First-principles data

| compound | space group | method | λ_dip (reflectance) [nm] | reflectance at the local minimum of the reflection spectrum [%] |
|---|---|---|---|---|
| Mg₂Rh | No. 189 | r2SCAN meta-GGA | 390 | 52 |
| La₂PtAu₃ | No. 25 | r2SCAN meta-GGA | 550 | 35 |